Relaxed structures from a DFT study of Cu on In's site near the interface of amorphous HfO2 on amorphous In3GaZn2O8

They can include metastable forms and reference structures, such as a clean host or a free molecule. Learned potentials proposed many of the starting structures, and made any amorphous part.

A periodic cell (CuGa20Hf80In59O320Zn40), relaxed in HSE06:
520
Lattice="11 11 0 -11 11 0 0 0 26.6804" pbc="T T T"
O 2.574 11.516 0.024
O -5.836 14.437 0.109
In 1.782 20.045 0.205
O 4.277 5.929 0.329
In 1.618 9.383 0.259
O 4.165 16.626 0.338
O -0.908 15.925 0.4
O -6.022 11.027 0.545
O 5.177 11.033 0.59
Cu -1.361 12.44 0.632
O -7.432 8.224 0.748
O 3.367 8.378 0.723
Ga 0.83 4.027 0.753
Ga 0.551 14.916 0.834
In -1.373 1.812 0.944
O -0.469 5.384 0.947
O 0.661 18.23 0.899
O 0.358 7.842 1.105
O 0.331 13.089 1.079
Zn -6.017 12.835 1.153
Zn 4.924 12.896 1.172
O -4.013 5.256 1.409
Zn -4.081 7.333 1.365
Zn 6.927 7.483 1.441
O -3.615 9.678 1.443
O -3.996 16.446 1.414
O -2.162 7.323 1.535
O 7.486 9.563 1.466
O -1.994 18.3 1.537
In -1.398 9.367 1.756
In -1.41 20.398 1.789
O 0.707 20.927 1.808
O 0.604 2.49 1.878
In -9.13 11.798 1.869
O 1.909 5.026 1.97
In -6.044 9.511 1.96
In 4.75 9.536 1.975
In 3.617 6.553 2.136
O 0.703 10.2 2.057
Zn 7.165 11.4 2.129
Zn -3.735 11.521 2.143
In 1.794 11.978 2.124
Zn -5.245 15.137 2.072
In 3.792 17.527 2.112
O -1.712 11.489 2.21
In -2.15 16.232 2.299
In -2.129 5.268 2.356
Ga 0.68 6.447 2.352
O -7.52 13.067 2.449
O -4.522 13.333 2.441
O 1.354 15.563 2.371
O 9.234 11.393 2.48
O 3.47 13.188 2.523
O 6.393 13.283 2.519
Zn 5.938 15.128 2.521
Ga 0.802 17.371 2.491
O -1.83 3.199 2.756
O -5.544 7.604 2.778
O 5.339 7.66 2.756
O -7.908 10.318 2.914
O 3.107 10.422 3.026
O -1.68 14.344 2.985
Zn 3.021 3.781 3.253
O 2.057 7.307 3.269
O 2.201 18.223 3.274
O 4.595 5.016 3.356
O -5.216 10.747 3.515
O 5.797 10.716 3.506
O 4.548 16.023 3.47
O -0.568 6.055 3.643
Zn 3.056 14.737 3.576
In 1.521 9.198 3.723
O -0.533 17.014 3.657
In 1.55 20.154 3.709
Zn -6.835 11.787 3.843
O -0.864 9.21 3.874
Zn 4.253 11.83 3.862
Zn 7.754 13.377 3.95
Zn -3.246 13.551 3.895
O -0.722 20.068 3.885
In 0.011 3.262 3.974
O 0.702 12.579 4.089
O -3.164 5.621 4.224
In 0.013 14.761 4.15
O 0.661 1.199 4.28
In -0.977 11.316 4.311
O -3.087 16.675 4.259
In 9.923 11.076 4.539
In 5.764 6.541 4.61
O 1.836 3.939 4.746
In -5.206 6.599 4.717
In -1.787 7.457 4.662
In -1.822 18.414 4.69
O 7.231 8.12 4.841
O -2.921 11.741 4.826
O -3.741 8.115 4.925
O 8.008 11.663 4.957
O 1.907 14.928 5.089
In -4.317 10.005 5.264
In 6.588 9.952 5.31
O -7.54 12.312 5.498
O 3.493 12.412 5.484
O -1.185 3.654 5.607
O 3.826 6.886 5.639
O -9.157 9.212 5.743
O 1.822 9.192 5.735
O -3.89 14.136 5.668
O 7.068 14.082 5.67
O 3.868 17.934 5.717
Ga -2.899 4.637 5.821
O -1.158 14.87 5.801
Ga -2.916 15.718 5.903
In 2.593 5.242 6.184
In -9.474 12.111 6.244
In 1.537 12.465 6.161
O -6.231 9.741 6.292
O 4.679 9.75 6.28
O -4.703 16.53 6.347
O -4.689 5.482 6.376
O -0.235 11.22 6.361
In 2.667 16.348 6.416
O -1.111 7.991 6.535
Ga 3.347 8.441 6.501
Ga -7.606 8.508 6.547
O 10.66 10.997 6.532
O -1.128 18.923 6.566
Zn 0.274 9.302 6.886
Ga -6.722 11.427 6.906
Ga 4.203 11.435 6.904
In -3.319 12.468 6.871
Zn -5.481 14.604 6.861
Zn 5.529 14.592 6.929
In 7.61 12.415 6.953
Zn 0.322 20.137 6.995
O -3.514 10.415 7.147
O 7.398 10.354 7.199
O -2.154 5.332 7.387
O -5.396 12.588 7.36
O 5.549 12.57 7.402
O 3.827 4.244 7.466
O 1.028 5.506 7.461
In -0.421 3.972 7.637
O 3.871 15.262 7.61
O -2.286 16.362 7.565
O 1.019 16.62 7.564
In -0.428 15.079 7.77
O 0.846 2.238 7.901
Ga -1.838 7.066 7.902
O -8.257 11.272 7.885
O 2.682 11.378 7.886
O 0.863 13.365 7.94
Ga -1.882 18.096 7.986
O -1.923 2.296 8.056
O -1.914 13.326 8.07
Zn -4.612 6.052 8.186
Zn -4.592 17.043 8.181
O 2.86 8.118 8.251
O 2.869 19.124 8.273
In -0.628 11.654 8.508
In 10.31 11.565 8.565
O -3.452 7.574 8.704
O 7.504 7.601 8.766
O 0.463 9.816 8.788
O -4.675 15.072 8.807
O 6.367 15.079 8.835
Zn 1.479 6.744 8.939
O 0.493 20.751 8.872
In -3.941 9.697 9.039
In 7.012 9.695 9.104
Zn 1.481 17.779 9.072
O -0.587 7.027 9.257
Zn -8.875 12.948 9.349
Zn 2.171 12.947 9.347
O -0.621 18.043 9.33
Zn 5.422 12.312 9.417
Zn -5.554 12.363 9.38
In 4.294 4.475 9.513
In -8.358 9.809 9.521
In 2.612 9.815 9.483
O -5.956 10.422 9.531
O 4.97 10.391 9.579
In 4.361 15.468 9.649
In -2.953 3.334 9.738
O 9.045 10.034 9.733
O -1.948 10.062 9.698
O 7.294 12.202 9.712
O -3.702 12.264 9.741
O -0.963 4.233 9.761
O -5.7 6.426 9.844
O 5.273 6.408 9.83
In -2.988 14.355 9.758
O -0.974 15.253 9.834
O -7.015 13.462 9.866
O 4.013 13.455 9.921
O 2.654 5.67 10.223
Ga -0.5 8.826 10.208
O 2.688 16.676 10.289
Ga -0.503 19.811 10.282
O -0.572 1.195 10.512
O -0.554 12.219 10.491
O 1.315 8.086 10.647
Ga -1.195 5.909 10.745
O -8.686 11.46 10.726
O 2.321 11.451 10.729
O 1.317 19.036 10.738
Ga -1.224 16.92 10.82
In -3.967 7.077 10.976
In 6.993 7.069 10.995
In 3.782 7.187 11.108
O -4.339 9.092 11.121
O 1.647 2.967 11.159
O -2.98 5.277 11.155
In -7.192 7.2 11.151
O 6.623 9.09 11.163
In -2.444 11.575 11.231
O 1.665 13.977 11.201
O -3.009 16.273 11.18
O -1.828 7.672 11.295
In 8.534 11.57 11.254
O -1.864 18.671 11.365
O -7.401 9.171 11.502
Ga -5.811 10.154 11.498
In -0.386 3.028 11.573
O 3.548 9.139 11.561
Ga 5.133 10.128 11.551
In -0.377 14.03 11.595
O -2.486 2.7 11.747
Zn -10.233 11.38 11.848
Zn 0.761 11.388 11.825
O -2.469 13.705 11.772
In -7.435 12.923 11.908
In 3.562 12.918 11.938
O 4.04 4.065 12.098
In 2.033 4.785 12.079
O -0.127 5.228 12.134
O -0.202 9.699 12.054
O 4.068 15.083 12.102
In 2.041 15.793 12.13
O -0.203 20.687 12.101
O -5.577 11.892 12.213
O 5.419 11.875 12.235
O -0.123 16.244 12.187
O -5.572 6.758 12.549
O 5.4 6.756 12.549
In 1.335 8.338 12.736
In 1.304 19.31 12.809
Zn -2.956 4.216 12.881
Zn -2.963 15.198 12.911
O -2.926 10.705 13.011
O 8.067 10.706 13.034
O -0.182 1.51 13.145
O 2.582 6.592 13.131
In -1.864 8.799 13.062
In -1.887 19.802 13.116
O -0.162 12.508 13.152
O 2.614 17.606 13.185
Ga 4.968 5.096 13.264
Ga 4.995 16.108 13.278
O -8.392 12.001 13.541
O 2.626 12.012 13.572
O -5.788 9.867 13.665
O 5.203 9.854 13.691
O -0.287 7.491 13.819
O -4.618 15.092 13.803
O 6.399 15.083 13.796
O 1.222 3.92 13.916
O -0.312 18.488 13.883
Zn 5.857 8.041 14.002
Zn -5.111 8.069 13.975
O 1.233 14.934 13.964
O -3.253 7.749 14.084
O 7.72 7.765 14.139
Hf -4.633 11.423 14.201
Hf 6.361 11.407 14.223
Hf -0.028 5.58 14.336
Zn -7.619 10.374 14.326
Zn 3.369 10.37 14.342
O -1.801 4.59 14.391
O -1.814 15.594 14.425
Hf -0.039 16.572 14.387
O 2.237 8.775 14.609
Hf 1.189 2.032 14.669
O -8.763 8.769 14.661
Zn -1.205 11.723 14.696
Zn 9.785 11.73 14.696
Hf 1.191 13.023 14.691
O 4.312 5.308 14.997
O 4.323 16.296 15.008
O -5.792 12.924 15.091
O 5.207 12.915 15.103
Hf 3.111 7.009 15.321
Hf 3.139 17.992 15.348
O -10.508 10.948 15.386
O 0.503 10.956 15.398
O 8.078 11.432 15.401
O -2.922 11.454 15.382
O -0.561 2.435 15.648
Zn -2.711 6.716 15.558
Zn -2.722 17.717 15.593
O -6.104 7.978 15.657
O 4.878 7.974 15.697
O -0.559 13.441 15.66
O 1.482 5.884 15.779
Hf -5.193 14.905 15.776
Hf 5.828 14.881 15.77
O 1.48 16.924 15.829
O -0.988 5.949 16.224
O -5.128 10.771 16.186
O 5.87 10.769 16.21
O -8.542 13.364 16.22
O 2.465 13.369 16.238
O -7.875 10.718 16.286
O 3.126 10.704 16.308
O -1.003 16.947 16.266
Hf -1.741 3.867 16.414
O -4.037 5.435 16.374
O -3.527 13.807 16.387
O 7.49 13.795 16.383
Hf -1.754 14.856 16.445
O -4.062 16.453 16.399
Hf -9.625 9.742 16.67
Hf 1.37 9.735 16.698
Hf -6.649 12.213 16.846
Hf 4.336 12.21 16.861
O -3.367 7.923 17.053
O 7.63 7.934 17.095
O 2.419 7.818 17.19
Hf -5.189 8.928 17.193
Hf 5.801 8.934 17.224
Hf -3.221 11.915 17.312
Hf 7.781 11.906 17.325
O -6.351 14.378 17.337
O 4.679 14.386 17.347
O 2.503 18.832 17.279
O -0.215 8.284 17.371
O -0.207 19.289 17.391
O 0.144 4.101 17.578
Hf 0.655 6.412 17.602
O 0.125 15.109 17.604
O -1.538 10.69 17.67
O 9.468 10.68 17.673
Hf 0.631 17.416 17.652
Hf 2.027 3.305 17.9
Hf 1.995 14.308 17.914
O -2.354 4.654 18.199
O -1.765 13.082 18.245
O -2.374 15.654 18.221
O -1.755 2.069 18.252
Hf -3.914 6.011 18.341
Hf -1.961 8.806 18.325
O -5.055 12.269 18.337
O 5.932 12.269 18.342
O -5.694 7.379 18.415
Hf -3.915 17.016 18.367
Hf -1.965 19.81 18.36
O 5.315 7.404 18.476
O -6.507 9.884 18.526
O -3.787 10.012 18.505
O 7.219 10.033 18.55
O -9.705 10.668 18.473
O 1.277 10.673 18.495
O 4.505 9.895 18.562
O 2.193 5.175 18.688
O -7.633 12.881 18.688
O 3.352 12.897 18.696
O 2.175 16.173 18.713
O 0.901 2.132 19.122
O 0.886 13.138 19.133
Hf -0.507 0.562 19.228
Hf -0.532 11.568 19.25
O -5.05 15.809 19.308
O 5.994 15.802 19.347
Hf -0.936 3.666 19.416
Hf -7.398 8.132 19.359
Hf 5.227 13.998 19.449
O -0.292 5.877 19.485
O -2.642 7.175 19.482
Hf 3.69 8.164 19.506
Hf -5.756 13.994 19.473
Hf -0.964 14.671 19.452
O -0.323 16.871 19.508
O -2.644 18.187 19.524
O 1.491 18.714 19.741
O 1.568 7.729 19.764
O -0.975 9.475 19.966
Hf -5.109 10.68 20.017
O -0.984 20.503 20.009
Hf 5.883 10.736 20.052
Hf -8.484 11.666 20.096
Hf 2.453 11.72 20.131
O 6.792 13.399 20.53
O -4.172 13.475 20.53
Hf 1.553 5.767 20.612
Hf 1.515 16.768 20.627
O 3.621 17.569 20.645
O -1.156 1.932 20.71
O -2.293 4.47 20.707
O 3.654 6.523 20.69
O -8.269 9.696 20.733
O -6.471 12.018 20.741
O -1.174 12.949 20.709
O -2.318 15.505 20.725
O 2.704 9.758 20.793
O 4.471 12.038 20.762
O -5.908 9.013 20.914
O 0.5 3.979 21.012
O 5.038 9.056 20.966
O -10.341 11.184 21
O 0.602 11.183 21.023
Hf -1.688 6.306 21.114
O 4.26 14.684 21.139
O 0.438 15.013 21.075
Hf 0.709 9.068 21.155
O -6.673 14.674 21.212
Hf -1.696 17.319 21.155
Hf 0.713 20.073 21.185
O -3.652 10.626 21.335
O 7.304 10.628 21.409
O -8.663 12.902 21.738
O 2.233 12.947 21.772
O 0.123 6.925 21.864
O 0.111 17.985 21.873
Hf -3.52 14.509 22.04
Hf 7.482 14.461 21.998
Hf 0.354 2.141 22.06
O -2.975 7.541 22.077
O -2.935 18.593 22.125
Hf 0.231 13.174 22.191
Hf 4.379 16.482 22.202
Hf 4.359 5.476 22.304
O -4.61 5.163 22.408
O -4.622 16.233 22.403
O 2.248 5.553 22.521
O 2.256 16.623 22.514
Hf -7.081 9.102 22.584
Hf -2.828 9.463 22.605
Hf 3.836 9.213 22.659
O -0.812 9.299 22.68
Hf 8.221 9.516 22.67
Hf -6.796 13.114 22.691
Hf 4.091 13.174 22.673
O 1.921 8.552 22.84
O 1.966 19.562 22.815
O -0.764 20.4 22.805
O -2.15 5.295 23.047
O -6.726 10.977 23.143
O -2.191 16.288 23.108
O 4.139 11.116 23.196
O -2.053 13.599 23.209
O -2.152 2.58 23.3
O -6.228 7.318 23.275
O 4.708 7.446 23.309
O -4.752 13.289 23.271
O 6.164 13.353 23.277
O 4.011 15.065 23.635
O 0.622 0.651 23.72
O -6.927 14.994 23.717
O 0.391 3.201 23.813
Hf -3.733 6.523 23.795
Hf 1.301 6.794 23.794
O 0.51 11.662 23.754
Hf -3.767 17.587 23.793
Hf 1.334 17.857 23.78
O 0.392 14.258 23.941
O -3.774 8.596 24.214
O -2.363 10.802 24.209
O 7.263 8.653 24.253
O 8.62 10.889 24.274
Hf -1.33 4.178 24.567
Hf -0.48 10.06 24.562
O -7.769 12.748 24.59
O 3.135 12.924 24.63
Hf -1.318 15.196 24.639
Hf -3.312 12.677 24.657
Hf 7.51 12.678 24.669
Hf -0.468 21.243 24.695
O -0.146 16.956 24.773
O -0.035 5.772 24.915
O -7.242 9.132 24.865
O 3.657 9.318 24.908
O 6.132 11.169 24.943
O 5.677 5.859 24.991
O 2.801 6.288 25.013
O -4.806 11.231 25.03
O 2.777 17.259 25.027
O -5.214 5.795 25.055
Hf 1.173 1.891 25.244
O 0.495 8.286 25.154
O 0.598 19.488 25.23
Hf -6.857 11.055 25.278
Hf 4.139 11.217 25.345
O -3.166 14.573 25.331
O -2.534 6.191 25.426
Hf 1.106 12.706 25.436
O -3.017 3.461 25.525
O -2.656 17.299 25.472
Hf -6.52 7.296 25.572
Hf 4.418 7.485 25.596
Hf 3.606 15.215 25.575
Hf 3.829 4.439 25.657
O -0.981 13.235 25.724
Hf -3.685 9.795 26.014
Hf 7.299 9.864 26.054
O -0.158 0.584 26.194
O -0.424 3.121 26.216
O 2.156 3.511 26.249
O -1.735 9.06 26.158
O 0.283 10.893 26.177
O -1.673 20.109 26.206
Zn -4.405 4.535 26.327
Hf -0.939 7.057 26.318
O 1.837 14.591 26.259
Zn -4.189 15.859 26.272
Hf -0.976 18.069 26.308
O 5.091 14.114 26.382
O -4.952 8.246 26.533
O 6.004 8.336 26.542
O -8.643 11.167 26.488
O -2.96 11.886 26.641
O 7.935 11.916 26.669
